Computed values

Q: What does HSE give for Al on Hf's site next to interstitial H in monoclinic HfO2 in P21/c (in its lowest form at each charge) (remark: not checked against measurements)?
A: The relaxation volume (charge -2, Fermi level at the valence band top) is -0.9 Å³, the relaxation volume (charge -2, Fermi level at the conduction band bottom) is -1.1 Å³, the slope of the formation energy with tensile biaxial strain in the (001) plane (charge -2, Fermi level at the valence band top) is 51 meV/% and the slope of the formation energy with tensile strain under uniaxial stress along [100] (charge -2, Fermi level at the valence band top) is -78 meV/%.